Simulation summary

Compound  Symmetry  Functional  Remark  ΔHf [eV atom⁻¹]
Ga3InSb4  Cm  r²SCAN+D3(BJ)  doubtful: it includes the strain energy of another functional's geometry  -0.17
Y2Sc3AlN6  Cm  PET-OMAD-S (machine-learned potential)  -  -1.75